First-principles data

## V_O near the SiO$_{2}$/polar-face 4H-SiC interface (model 3), 3.2 Å into a-SiO$_{2}$ from interface 1 (a-SiO$_{2}$ on Si-face (0001) 4H-SiC), 2 Si neighbors
TASK results
remark: one site in one model; shallow levels aren't counted
most stable charge state from the VBM to the CBM of 4H-SiC: 0.00 e